C$_{18}$H$_{16}$Cl$_2$N$_4$O$_2$Se$_2$ (space group No. 2) by HSE06+D3 → theoretical band gap 3.0 eV
Sc2OS2 (space group P4/nmm) by r2SCAN+D3(BJ) → bulk modulus 98 GPa
C$_8$H$_6$F$_4$ (space group No. 2) by HSE06+D3(BJ) (remark: doubtful) → mean electron mass 2.18 m_e
1T-SiTe2 (space group P-3m1), +2.4% uniaxial strain along [1-100] by r2SCAN+D3(BJ) → volume 28 Å³/atom
TaPtS$_2$Se$_2$ (space group No. 10), P = 4 GPa by r2SCAN+D3(BJ) → theoretical band gap 0.0 eV
Ti$_2$Pd$_7$ (space group No. 12) by DFT-r2SCAN → theoretical band gap 0.0 eV
Al2GaInP4 (space group R3m) by SevenNet-l3i5 (machine-learned potential) → volume 22 Å³/atom
wurtzite cadmium telluride by DFT-PBEsol → bulk modulus 42 GPa; vs expt.: CdTe (phase not stated): bulk modulus 42.4 GPa (298 K, adiabatic, from measured elastic constants)
Ba$_3$Mg$_2$Cu$_2$Bi$_4$ (space group No. 164), (0001) biaxial strain, ε = -2% by B1WC → theoretical band gap 0.7 eV
CoFe (space group No. 164) by DFT (LDA) (remark: not the ground state) → density of states within about 0.2 eV of the Fermi level 1.581 states/eV per atom, mean Fermi velocity 2.234 10⁵ m/s, spin polarisation near the Fermi level -9.65 %, largest spin moment on one atom 2.029 μB; vs expt.: Fe0.5Co0.5 (alloy): ordered moment 2.9 μB (for Fe, neutron diffraction)
Cu$_3$Co$_4$Ni$_5$ (space group No. 25), P = 10 GPa by AM05 → theoretical band gap 0.0 eV
Sc$_2$AlNbO$_7$ (space group No. 12), C2/m ordering, 0% unlike pairs by optPBE-vdW → volume 14 Å³/atom